Simulation summary

We ran transition-state theory on HSE06-D3(BJ)//r2SCAN+rVV10 on the reaction CoCp(CO)2 → Co(C5H5)(CO)* + CO (CoCp(CO)2 = dicarbonyl(cyclopentadienyl)cobalt) at a full inhibitor layer of bis(dimethylamino)dimethylsilane (bound by SiMe2(NMe2)2 + H* → SiC4H12N* + C2H7N; 0.7 per nm²) on methylated amorphous SiO₂ with 2.8 × 10¹⁴ Si-CH₃/cm² and 1.4 × 10¹⁴ OH/cm² (SiOCH model) (1.45 nm² cell, gas at 10 Pa) (remark: not checked against measurements; its electronic state is in doubt; one patch of a glass that a learned potential made; the slab may have a lower form; with estimated vibrations) and found that its lg(r_net / s⁻¹) per site, competing pathways excluded, T = 150 °C is -21.8, its lg(r_net / s⁻¹) per site, competing pathways excluded, T = 250 °C is -17.8 and its lg(r_net / s⁻¹) per site, competing pathways excluded, T = 350 °C is -15.0. We ran transition-state theory on optB88-vdW//r2SCAN+rVV10 on the reaction O-H* + HfCl4 → O-HfCl3* + HCl at a full inhibitor layer of trimethoxy(phenyl)silane (bound by SiPh(OMe)3 + H* → SiC8H11O2* + CH4O; 2.5 per nm²), less one molecule per cell, on amorphous HfO2 with 6.7 OH per nm² (1.19 nm² cell, gas at 10 Pa) (remark: not checked against measurements; one patch of a glass that a learned potential made; the reference layer relaxed to a lower form; with estimated vibrations) and found that its lg(r_net / s⁻¹) per site, competing pathways excluded, T = 150 °C is -7.5, its lg(r_net / s⁻¹) per site, competing pathways excluded, T = 250 °C is -3.5 and its lg(r_net / s⁻¹) per site, competing pathways excluded, T = 350 °C is -0.9. When the reaction [C7H5O]* + Hf(NMe2)4 → NMe2* + [C7H5O]Hf(NMe2)3* (Hf(NMe2)4 = tetrakis(dimethylamido)hafnium) at a full inhibitor layer of benzaldehyde (bound by benzaldehyde → C7H5O* + ½ H2; 2.5 per nm²) on bare Ru(0001) (1.57 nm² cell, gas at 10 Pa) is calculated with transition-state theory on optB88-vdW//r2SCAN+rVV10 (remark: not checked against measurements; from a constrained structure, not a true saddle; the final products' energy is unknown; with estimated vibrations), the lg(r_net / s⁻¹) per site, competing pathways excluded, T = 150 °C is -21.3, the lg(r_net / s⁻¹) per site, competing pathways excluded, T = 250 °C is -18.5 and the lg(r_net / s⁻¹) per site, competing pathways excluded, T = 350 °C is -16.6. When the reaction MoCl5 → MoCl4* + Cl* at a full inhibitor layer of p-toluidine (bound by toluidine → C7H8N* + ½ H2; 2.0 per nm²) on clean (110) surface of tungsten (1.48 nm² cell, gas at 10 Pa) is calculated with transition-state theory on rev-vdW-DF2//r2SCAN+rVV10 (remark: not checked against measurements; each molecule is taken to wait as the bound ion; the adsorbed precursor is ionized, so this holds only at about one per cell; the inhibitors move aside, over an unknown barrier; the product can fall back, so it assumes a further step that takes 1 s; with estimated vibrations), the lg(r_net / s⁻¹) per site, competing pathways excluded, T = 250 °C is -16.0, the lg(r_net / s⁻¹) per site, competing pathways excluded, T = 400 °C is -12.0 and the lg(r_net / s⁻¹) per site, competing pathways excluded, T = 550 °C is -10.0. When the reaction O-H* + Ru(dmbd)(CO)3 → O-Ru(CO)3(dmbd·H)* (Ru(dmbd)(CO)3 = tricarbonyl(2,3-dimethylbutadiene)ruthenium) on β-Si3N4(0001) with 6.0 OH and 6.0 NH per nm² (1.50 nm² cell, gas at 10 Pa) is calculated with transition-state theory on HSE06-D3(BJ)//r2SCAN+rVV10 (remark: r2SCAN+rVV10 missed its lab check on sticking probabilities; the product can fall back, so it assumes a further step that takes 1 s; the saddle may be that of another motion; the slab has a lower form), the lg(r_net / s⁻¹) per site, competing pathways excluded, T = 150 °C is -11.9, the lg(r_net / s⁻¹) per site, competing pathways excluded, T = 250 °C is -12.5, the lg(r_net / s⁻¹) per site, competing pathways excluded, T = 350 °C is -12.9 and the lg(r_net / s⁻¹) per site, competing pathways excluded, T = 450 °C is -13.2. We ran transition-state theory on r2SCAN+rVV10 on the reaction O-H* + Mo(PhEt)2 → O-Mo(PhEt)(PhEt·H)* (Mo(PhEt)2 = bis(ethylbenzene)molybdenum) at a full inhibitor layer of (dimethylamino)trimethylsilane (bound by SiMe3(NMe2) + H* → SiC3H9* + C2H7N; 2.7 per nm²) on amorphous Al₂O₃ with 7.2 OH/nm² (1.11 nm² cell, gas at 10 Pa) (remark: not checked against measurements; a spectator ligand has slipped on or left its metal; crowded by its periodic images; one patch of a glass that a learned potential made; the product can fall back, so it assumes a further step that takes 1 s; the slab has a lower form; with estimated vibrations) and found that its lg(r_net / s⁻¹) per site, competing pathways excluded, T = 150 °C is -46.3, its lg(r_net / s⁻¹) per site, competing pathways excluded, T = 250 °C is -40.6 and its lg(r_net / s⁻¹) per site, competing pathways excluded, T = 350 °C is -36.7.